DFT results

NdSc(BO$_{3}$)$_{2}$ (R$\bar{3}$); r²SCAN, of the electrons alone, at long wavelengths; birefringence 0.088; index of refraction 1.852
Ca2HfZrO6 (R3); r²SCAN, of the electrons alone, at long wavelengths; birefringence 0.117; index of refraction 1.938
monoclinic Y2O3 (C2/m); r²SCAN, of the electrons alone, at long wavelengths; birefringence 0.040; index of refraction 2.009 [lab value: refractive index = 1.97 (B, at 589 nm)]